DFT results

With hybrid DFT (HSE06), we obtain for Nb₂TiSnS₄Se₄ (space group C2/m, No. 12) (remark: doubtful: it includes the strain energy of another functional's geometry) an energy of mixing ΔE_mix (reference states: NbSnS₂Se₂ and NbTiS₂Se₂, both in space group P-3m1) of 25.61 meV/atom.